First-principles data

| compound | system | functional | remark | stable charge state (E$_{F}$ at VBM of orthorhombic Hf$_{0.5}$Zr$_{0.5}$O$_{2}$) [e] | stable charge q for E$_{F}$ at the CBM of orthorhombic Hf$_{0.5}$Zr$_{0.5}$O$_{2}$ [e] |
|---|---|---|---|---|---|
| interstitial O near the interface of orthorhombic Hf0.5Zr0.5O2(100) on amorphous Al2O3 | 4.7 Å into the orthorhombic Hf0.5Zr0.5O2 from interface 2, bonded to 1 Hf + 2 Zr at charge 0, bonded to 2 Hf + 2 Zr at charge -2 | DFT-r2SCAN | one site in one model; shallow levels aren't counted; the defect moves or rebonds away from this site; its depth differs with its charge | 0.00 | -2 |
| Zr-on-Si substitution near the interface between an orthorhombic Hf$_{0.5}$Zr$_{0.5}$O$_{2}$(100) overlayer and amorphous SiO$_{2}$ | 1.5 Å from interface 1 in a-SiO$_{2}$, coordinated by 4 O | HISS | one site in one model; shallow levels aren't counted | 0.00 | -1 |